DFT results

wolframite-type zinc tungsten oxide, Ir replacing Zn, 1/4 substitution
functional: DD-r2SCANH
remark: doubtful
theoretical max. energy gap near EF: 2.026 eV
total spin moment per cell: 0.250 μB
highest spin moment of any atom: 0.106 μB

orthorhombic cadmium(II) sulfide in Pmmn, As replacing S (site 1 of 2), 1/12 substitution
functional: PBEsol
theoretical max. energy gap near EF: 0.656 eV
theoretical ε(lowest unoccupied) − ε(highest occupied): 0.000 eV
experimental value: undoped CdS (phase not stated): band gap 2.42 eV (direct, bulk)